Calculations on Pt/Os/Pd(111) at −1% strain, 150 °C with PBE yield an εd of -2.92 eV, a min. ΔEex with the 2nd layer of 0.13 eV, an adsorption energy of CO of -1.49 eV, a νM–CO (atop) of 476 cm⁻¹ and an atop CO C-O stretch of 2068 cm⁻¹.
With RPBE, we obtain for Pt3Sn/Pt(111) at +1.8% strain, 160 °C an εd of -2.25 eV and a min. ΔEex with the 2nd layer of 0.42 eV.